{"compound": "Pm-3m BaSnO3 (100)/F-43m InP (100) heterojunction, lattice match 2", "method": "r²SCAN+rVV10 with HSE06 band edges", "hole barrier from BaSnO3 into InP [eV]": -2.05, "electron barrier from InP into BaSnO3 [eV]": -0.849}
{"compound": "P-4m2 InGaAs2(100) [zincblende (110)] on Pmc21 ScAlN2(010) [wurtzite (10-10)]", "method": "r²SCAN+rVV10 with HSE06 band edges", "hole barrier from InGaAs2 into ScAlN2 [eV]": 1.77, "electron barrier from ScAlN2 into InGaAs2 [eV]": -1.88}
{"compound": "Fm-3m MgO (100)/F-43m TiNiSn (100) heterojunction", "method": "r²SCAN+rVV10 with HSE06 band edges", "hole barrier from MgO into TiNiSn [eV]": -2.76, "electron barrier from TiNiSn into MgO [eV]": 3.33}
{"compound": "Fm-3m RbCl (100)/C2/c GdNbO4 (010) heterojunction, lattice match 2", "method": "r²SCAN+rVV10 with HSE06 band edges", "remark": "4f levels left out", "hole barrier from RbCl into GdNbO4 [eV]": 0.0701, "electron barrier from GdNbO4 into RbCl [eV]": 1.18}
{"compound": "Fm-3m NaCl (100)/P63mc BeO (10-10) heterojunction", "method": "r²SCAN+rVV10 with HSE06 band edges", "hole barrier from NaCl into BeO [eV]": 0.303, "electron barrier from BeO into NaCl [eV]": -2.61}
{"compound": "P21/m V2O5 (001)/P-3m1 Pd3P2S8 (0001) heterojunction", "method": "r²SCAN+rVV10 with HSE06 band edges", "hole barrier from V2O5 into Pd3P2S8 [eV]": -1.92, "electron barrier from Pd3P2S8 into V2O5 [eV]": -1.61}
{"compound": "P-3m1 MgCl2 (0001)/C2/c Ta2O5 (100) heterojunction", "method": "r²SCAN+rVV10 with HSE06 band edges", "hole barrier from MgCl2 into Ta2O5 [eV]": -0.246, "electron barrier from Ta2O5 into MgCl2 [eV]": 2.07}
{"compound": "P-4m2 Ga2AsP (100) [zincblende (110)]/P42/mnm MnF2 (110) heterojunction", "method": "r²SCAN+rVV10 with HSE06 band edges", "hole barrier from Ga2AsP into MnF2 [eV]": 2.07, "electron barrier from MnF2 into Ga2AsP [eV]": -0.987}
{"compound": "P-3m1 CaMg2N2(0001) on F-43m GaN(111)A, fit 2", "method": "r²SCAN+rVV10 with HSE06 band edges", "hole barrier from CaMg2N2 into GaN [eV]": -0.206, "electron barrier from GaN into CaMg2N2 [eV]": 0.0969}
{"compound": "Pnma NaMgF3(101) on Ia-3 Lu2O3(100)", "method": "r²SCAN+rVV10 with HSE06 band edges", "hole barrier from NaMgF3 into Lu2O3 [eV]": -3.88, "electron barrier from Lu2O3 into NaMgF3 [eV]": 0.0146}
{"compound": "Fm-3m CeO2(110) on I-42d CuInS2(110)", "method": "r²SCAN+rVV10 with HSE06 band edges", "hole barrier from CeO2 into CuInS2 [eV]": -2.05, "electron barrier from CuInS2 into CeO2 [eV]": 0.241}
{"compound": "Fm-3m SrF2(111) on Fdd2 Ag2O3(010), fit 2", "method": "r²SCAN+rVV10 with HSE06 band edges", "hole barrier from SrF2 into Ag2O3 [eV]": -2.17, "electron barrier from Ag2O3 into SrF2 [eV]": 5.20}